First-principles data

Within DFT-r2SCAN, the 151Eu Mössbauer spectrum of EuF2 (space group Fm-3m) is found to have an isomer shift at Eu nuclei (EuF₃ standard) of -15.1 mm/s and a quadrupole coupling eQV_zz at the Eu site of 0.00 mm/s.
Within DFT-r2SCAN, SnZn₂Pd₄Hf (space group P4/mmm) is found to have a principal EFG component Vzz at the Hf site of 2.19 ×10²¹ V/m², an EFG asymmetry (Hf) of 0.00, a Hf NQCC (absolute value) of 179 MHz, a max. NQR freq. (Hf) of 38.3 MHz, a principal EFG component Vzz at the Pd site of 5.24 ×10²¹ V/m² and an EFG asymmetry (Pd) of 0.00.
Within r2SCAN+rVV10, Rb3KAg2Sb2 (space group Pm) is found to have a 44 component of the elastic stiffness tensor in Voigt notation of 14.8 GPa, a 55 component of the elastic stiffness tensor in Voigt notation of 12.4 GPa, a 66 component of the elastic stiffness tensor in Voigt notation of 9.4 GPa, a 15 component of the elastic stiffness tensor in Voigt notation of -3.7 GPa, a 25 component of the elastic stiffness tensor in Voigt notation of 5.5 GPa and a 35 component of the elastic stiffness tensor in Voigt notation of 1.8 GPa.
ZnPtNi₂ (space group P4/mmm) was studied in DFT-r2SCAN, where its local magnetic moment on Ni equals 0.69 Bohr magnetons and its local magnetic moment on Pt equals 0.16 Bohr magnetons.